| compound | symmetry | system | functional | result |
|---|---|---|---|---|
| A-site-ordered perovskite NdCu3Mn4O12 | - | - | r²SCAN | formation energy -1.91 eV per atom |
| orthorhombic MgCrVO4 | Imma, no. 74 | - | r²SCAN+U | formation energy -2.65 eV per atom |
| orthorhombic LaAgSi2 | Cmcm, no. 63 | (061) surface | PBEsol | surface energy per unit area 1.13 J m-2 |
| tetragonal Ba2YO4 | I4/mmm, no. 139 | - | r²SCAN | atomic volume 18.4 Å³ per atom |